Calculations on CsCm(SeO<sub>4</sub>)<sub>2</sub> (No. 147) with HSE06 hybrid DFT yield a calculated band gap of 5.57 eV.

Calculations on IrBr<sub>2</sub>Cl (No. 12) with r2SCAN+rVV10 yield a calculated band gap of 1.88 eV.

Calculations on KBBr<sub>4</sub> (No. 31) with HSE06 hybrid DFT yield a calculated band gap of 5.93 eV.

With r2SCAN+rVV10, we obtain for La6AsTe3S2 (C2/m) a calculated band gap of 0.00 eV.

Calculations on AgGe<sub>3</sub>Te<sub>4</sub> (No. 6) with r2SCAN+rVV10 yield a calculated band gap of 0.00 eV.

Calculations on RuBaO<sub>5</sub> (No. 167) with HSE06 hybrid DFT yield a calculated band gap of 2.09 eV.

With HSE06 hybrid DFT, we obtain for SnMnGeO<sub>5</sub> (No. 15) a calculated band gap of 3.23 eV.

Calculations on LaCu3Cr4O12 (Im-3) with HSE06 hybrid DFT yield a calculated band gap of 1.71 eV.